Simulation summary

Q: What does MGGAC give for Ni₂Sc₇Te₂ (Imm2) (under uniaxial strain of +3% in the [100] direction)?
A: The electronic density of states near the Fermi level (within about 0.4 eV) is 0.778 states/eV per atom.

Q: What does r²SCAN give for GaIn₅NAs₅ (Cm) (at 4 GPa)?
A: The electronic density of states near the Fermi level (within about 0.4 eV) is 0.088 states/eV per atom.

Task: estimate the HSE06 result for Cu4Cd3GeBi4 (P-43m).
Answer: electronic density of states near the Fermi level (within about 0.4 eV) 0.254 states/eV per atom

Task: estimate the r²SCAN result for Lu (lutetium) (P6₃/mmc).
Answer: electronic density of states near the Fermi level (within about 0.4 eV) 1.466 states/eV per atom

Task: estimate the PBEsol result for LaMoAl4 (Pmma).
Answer: electronic density of states near the Fermi level (within about 0.4 eV) 0.523 states/eV per atom

Q: What does r2SCAN+D3(BJ) give for NbZrHf₂S₈ (P3m1) (at 4 GPa)?
A: The electronic density of states near the Fermi level (within about 0.4 eV) is 0.218 states/eV per atom.

Task: estimate the HSE06 result for Sc3Ti3P2As3Sb (Cm) (on the lattice of Y3Sc3P2As3Sb).
Answer: electronic density of states near the Fermi level (within about 0.4 eV) 0.386 states/eV per atom

Task: estimate the TASK result for GaIn₂As₃ (C2/m) (+1% (001) biaxial strain).
Answer: electronic density of states near the Fermi level (within about 0.4 eV) 0.265 states/eV per atom

Task: estimate the PBEsol result for ordered In₂.₅Ga₀.₅Te₄ (I-4).
Answer: electronic density of states near the Fermi level (within about 0.4 eV) 0.280 states/eV per atom

Q: What does revTPSS give for Ni₅Co₄Mo₃ (P4/mmm) (-2.25% [110] uniaxial strain, lateral dimensions fixed)?
A: The electronic density of states near the Fermi level (within about 0.4 eV) is 1.260 states/eV per atom.

Task: estimate the HISS result for Ni₅Pt₆Si (Cmmm) (remark: doubtful: the run may have ended in a false, metastable or unconverged electronic or spin state).
Answer: electronic density of states near the Fermi level (within about 0.4 eV) 0.317 states/eV per atom, spin polarisation in the vicinity of the Fermi level -30.97 % and maximum atom-resolved spin moment 1.343 Bohr magnetons

Task: estimate the PBEsol result for V₂WTaGeSi (Pm).
Answer: electronic density of states near the Fermi level (within about 0.4 eV) 0.578 states/eV per atom